First-principles data

Ag-Cu compound Ag7Cu3 [P4/mmm], (101) surface, 8.5 Å slab by HISS (remark: doubtful: it includes the strain energy of another functional's geometry) => surface energy 1.1 J m-2
Ca-Y-Ru compound CaY2Ru [P4/mmm] by DFT-PBEsol => softest optical mode frequency at q = 0 (negative if unstable) 71.17 cm^-1
K2P3 [Fmmm], As substituting for P (8-fold site), 16.7% As by hybrid DFT (HSE06) => lattice parameter along the a axis 8.677 Å, lattice parameter b 9.487 Å, unit cell dimension c 14.52 Å, avg. dopant–NN distance (2 neighbors) 2.280 Å, relative change in volume per atom 2.153 %
Cr3Ge [Pm-3n], Zn substituting for Cr, 1 in 24 by DFT (LDA) (remark: doubtful: it includes the strain energy of another functional's geometry) => substitutional energy 1.7 eV
Ba-Sr-Pd-Al compound BaSrPdAl [R3m], (11-20) surface, 4.4 Å slab by DFT-PBEsol => surface energy 0.6 J m-2
CuBSSe [I212121], As_S defect, 1-in-8 replacement by DFT (r2SCAN) => net spin magnetization integrated over the cell 1 Bohr magnetons, largest local spin magnetic moment μ_spin 0.145 Bohr magnetons
LaY4Se5 (lanthanum yttrium selenide) [R-3m], neutral H_i defect, 30-site supercell by r2SCAN-L => D(E) averaged from about 0.4 eV below to about 0.4 eV above EF 0.490 states/eV per atom
Mn5FeCo6 [Cmmm], (010) surface, 11.9 Å film by DFT (r2SCAN) => workfunction 4.4 eV
Nb-Mo-Mn compound Nb6MoMn [Cmmm] by DFT (r2SCAN) => D(E) averaged from about 0.4 eV below to about 0.4 eV above EF 0.864 states/eV per atom
Ba5V5O14 [P-3m1] by PBEsol+SOC => D(E) averaged from about 0.4 eV below to about 0.4 eV above EF 0.380 states/eV per atom, largest local spin magnetic moment μ_spin 1.686 Bohr magnetons, maximum magnitude of the site-projected orbital moment 0.035 Bohr magnetons
In6PAs5 [R3], O substituting for As (site 2 of 3), 1 in 20 by HISS => largest local spin magnetic moment μ_spin 0.032 Bohr magnetons
TiMnRuSi (titanium manganese ruthenium silicide) [F-43m], neutral Ti_Mn defect, 32-site supercell by DFT (r2SCAN) => mean radial shift ⟨Δr⟩ of the defect's first neighbours (negative if inward) 0.088 Å, largest host-atom relaxation distance 0.092 Å